Within r2SCAN, Ir2Rh3Ni2 (P-1, no. 2) is found to have a magnetic moment of 0.28 μB per atom.

ZrNpScO6 (P42nm, no. 102) was studied in r2SCAN, where its hole effective density of states (Nv) at 300 K equals 1.9e+21 per cm³, its VB1–VB2 splitting in the spin channel of the VBM equals 0.00 eV and its absolute VBM↑–VBM↓ separation equals 1.58 eV.

Ni2MnW (I4/mmm, no. 139) was studied in r2SCAN, where its calculated Eg (with SOC) equals 0.00 eV.

Within r2SCAN, In3Au6Ca2 (Cmmm, no. 65) is found to have a Bader partial charge averaged over Ca sites of 1.44 e, a Bader partial charge averaged over Au sites of -0.77 e and a Bader partial charge averaged over In sites of 0.58 e.

Within r2SCAN, Ru2TbSi2 (I4/mmm, no. 139) is found to have a shear modulus of 87.8 GPa, a Young's modulus E of 223 GPa, a Poisson ratio of 0.27, a mass per unit volume of 8.36 g/cm^3, a B of 159 GPa and a universal elastic anisotropy index of 0.21.

Within r2SCAN+rVV10, ZnAgKCl4 (P21/m, no. 11) is found to have an electric field gradient Vzz at K of -1.10 ×10²¹ V/m², a ηQ(K) of 0.12, an absolute value of eQV_zz/h at the potassium nucleus of 1.61 MHz, a highest-frequency K NQR line of 0.805 MHz, an electric field gradient Vzz at Ag of -5.54 ×10²¹ V/m² and a ηQ(Ag) of 0.30.

Within r2SCAN, Ni2Fe (I4/mmm, no. 139) is found to have a volume of 10.9 Å3/atom.

Within r2SCAN, SnP2O6 (C2221, no. 20) is found to have a formation energy of -2.11 eV per atom.

PdNi3Ti2HfAs4 (Pm, no. 6) was studied in r2SCAN, where its electric field gradient Vzz at Hf equals 11.9 ×10²¹ V/m², its ηQ(Hf) equals 0.97, its absolute value of eQV_zz/h at the hafnium nucleus equals 969 MHz and its highest-frequency Hf NQR line equals 187 MHz.

Within r2SCAN, Zn4Pd2La3 (C2/m, no. 12) is found to have a volume of 22.6 Å3/atom.

NaRb2GeBr5 (Cmc21, no. 36) was studied in r2SCAN+rVV10 shifted to the HSE06 gap, where its static refractive index n(0) equals 1.89, its high-frequency dielectric constant equals 3.56, its index of refraction n for 589 nm light equals 1.96, its long-wavelength birefringence equals 0.047, its Δn at 589 nm equals 0.079 and its V-number equals 14.

Within r2SCAN+rVV10, BiCe2I2 (R-3m, no. 166) is found to have a formation energy of -1.40 eV per atom.

Within r2SCAN, PtPdRhHf (Pmmm, no. 47) is found to have an average interband dielectric loss factor ε″ over the 800–2500 nm band of 22.

C5H10F2N2 (C2/c, no. 15) was studied in r2SCAN+rVV10, where its ∂Eg/∂p equals 253 meV/GPa, its calculated hydrostatic deformation potential of the gap (dE_g/dlnV) equals -2.92 eV, its calculated hydrostatic deformation potential of the lowest direct gap (dE/d ln V) equals -3.08 eV and its B equals 11.6 GPa.

C20S2F14 (C2/m, no. 12) was studied in r2SCAN+rVV10, where its occupation n_2p per C atom equals 2.3, its VBM-referenced center of mass of the occupied C 2p partial DOS equals -6.18 eV, its occupation n_3p per S atom equals 3.8, its VBM-referenced center of mass of the occupied S 3p partial DOS equals -3.98 eV, its occupation n_2p per F atom equals 5.2 and its VBM-referenced center of mass of the occupied F 2p partial DOS equals -6.28 eV.

Within r2SCAN, Mn3Pd4Ag (Pmmm) is found to have a formation energy of -0.44 eV per atom.

Within r2SCAN, Al2S3 (C2/m, no. 12) is found to have a dNN(Al–S) of 2.35 Å.

In3RhMgCa (Pmma, no. 51) was studied in r2SCAN, where its Bader partial charge averaged over Ca sites equals 1.36 e, its Bader partial charge averaged over Mg sites equals 1.53 e, its Bader partial charge averaged over Rh sites equals -1.61 e and its Bader partial charge averaged over In sites equals -0.43 e.

Within r2SCAN, Pd2RhMg3 (P4/mmm, no. 123) is found to have an occupation n_4d per Rh atom of 8.9, a rhodium 4d band centre (filled states only, Fermi level at zero) of -1.86 eV, an occupation n_4d per Pd atom of 9.7 and a palladium 4d band centre (filled states only, Fermi level at zero) of -3.19 eV.

Within r2SCAN+rVV10 shifted to the HSE06 gap, UMgK2S4 (P2/m, no. 10) is found to have a calculated absorption threshold measured from the band-gap energy of 0.25 eV, an E_onset (direct absorption, α = 10/μm) of 2.91 eV, an optical absorption coefficient for vertical transitions at a wavelength of 589 nm of 0.00 per μm and a limiting efficiency of a 0.5-micrometre-thick solar cell based on the direct absorption spectrum of 9.2 %.

ordered HgTe0.5Se0.5 (I-42d, no. 122) was studied in r2SCAN+rVV10, where its average atomic basin volume of mercury from Bader analysis equals 28.6 Å3, its average atomic basin volume of tellurium from Bader analysis equals 38.7 Å3 and its average atomic basin volume of selenium from Bader analysis equals 31.1 Å3.

YAsSe4 (P-1, no. 2) was studied in r2SCAN+rVV10, where its in-plane me* equals 0.52 m_0, its electron effective mass for density of states calculations equals 1.3 m_0, its conduction band effective density of states Nc at 300 K equals 3.7e+19 per cm³, its energy offset of the second conduction band from the first equals 0.59 eV, its valence-band hole effective mass equals 1.5 m_0 and its in-plane mh* equals 1.1 m_0.

Within HSE06, C11H11IN4O (P-1, no. 2) is found to have a calculated smallest direct gap of 2.61 eV, a calculated Eg (with SOC) of 2.37 eV and a calculated direct band gap with SOC of 2.37 eV.

Al2Zn10La (Fmmm, no. 69) was studied in r2SCAN, where its electric field gradient Vzz at La equals 2.30 ×10²¹ V/m², its ηQ(La) equals 0.82, its absolute value of eQV_zz/h at the lanthanum nucleus equals 11.4 MHz, its highest-frequency La NQR line equals 2.28 MHz, its electric field gradient Vzz at Al equals 0.78 ×10²¹ V/m² and its ηQ(Al) equals 0.91.

Within r2SCAN, Ni3NbSi2 (C2/m, no. 12) is found to have an average atomic basin volume of niobium from Bader analysis of 14.2 Å3, an average atomic basin volume of nickel from Bader analysis of 12.1 Å3 and an average atomic basin volume of silicon from Bader analysis of 12.0 Å3.

Within r2SCAN+rVV10 shifted to the HSE06 gap, Sb(SO4)F3 (P212121) is found to have an E_onset (direct absorption, α = 1/μm) of 5.63 eV, a calculated absorption threshold measured from the band-gap energy of 0.60 eV, an E_onset (direct absorption, α = 10/μm) of 6.68 eV, an optical absorption coefficient for vertical transitions at a wavelength of 589 nm of 0.00 per μm and a limiting efficiency of a 0.5-micrometre-thick solar cell based on the direct absorption spectrum of 0.0 %.

AlK3Cs6Sb4 (P63/mmc, no. 194) was studied in r2SCAN+rVV10, where its absolute value of eQV_zz/h at the potassium nucleus equals 2.76 MHz, its highest-frequency K NQR line equals 1.39 MHz, its electric field gradient Vzz at Al equals 4.22 ×10²¹ V/m², its ηQ(Al) equals 0.00, its absolute value of eQV_zz/h at the aluminum nucleus equals 15.0 MHz and its highest-frequency Al NQR line equals 4.49 MHz.

La3HfP5 (P63/mcm) was studied in r2SCAN, where its formation energy equals -1.46 eV per atom.

Cs2Ge3Br8 (C2/m, no. 12) was studied in r2SCAN+rVV10 shifted to the HSE06 gap, where its static refractive index n(0) equals 2.05, its high-frequency dielectric constant equals 4.20, its index of refraction n for 589 nm light equals 2.15, its long-wavelength birefringence equals 0.048, its Δn at 589 nm equals 0.063 and its V-number equals 14.

Rb2AuHF6 (I4/mmm, no. 139) was studied in r2SCAN, where its r2SCAN gap without SOC equals 2.56 eV.

Rb2RhBr2F4 (I4/mmm) was studied in r2SCAN, where its effective mass of electrons in the (001) plane equals 38 m_0.

Within r2SCAN, Ag4Te (I4/m) is found to have a lightness (L*) of 78, a CIE a* of -4, a CIELAB b* (+ yellow, − blue) of 1 and a chroma C* of 4.